{"formula": "Ta12Cr", "sg": "R-3m", "case": "(10-11) surface, 4.6 Å film", "xc": "r2SCAN+SOC", "density of states N(E) averaged over approximately EF ± 0.2 eV [states/eV per atom]": 1.295}
{"formula": "Ba2VS4", "sg": "I4/mmm", "xc": "GGA-PBEsol", "density of states N(E) averaged over approximately EF ± 0.2 eV [states/eV per atom]": 0.409, "electron spin polarization in an energy window around EF [%]": 80.97, "VRH shear modulus G [GPa]": 32.10, "Hill Young's modulus EH [GPa]": 82.91, "elastic stiffness coefficient c11 [GPa]": 118.0, "elastic stiffness coefficient c12 [GPa]": 54.89}
{"formula": "ZnRu2W", "sg": "Fm-3m", "case": "(110)-oriented surface, 8.6 Å thick layer", "xc": "r2SCAN+SOC", "density of states N(E) averaged over approximately EF ± 0.2 eV [states/eV per atom]": 0.577}
{"formula": "CrP2", "case": "thin (100)-oriented layer, ca. 7 Å thick", "xc": "r²SCAN", "density of states N(E) averaged over approximately EF ± 0.2 eV [states/eV per atom]": 0.510}